compound	case	functional	remark	formation energy at the most stable site (charge -1, as a hydroxyl beside two trapped electrons) [eV]
hydrogen interstitial in melt-quenched amorphous InGaZnO4 (3 K/ps)	168-atom sample no. 8, Fermi level at the conduction band minimum, against ½H2	DFT (r2SCAN)	a learned potential made the glass; not checked against measurements; includes a lasting rearrangement of the glass	0.61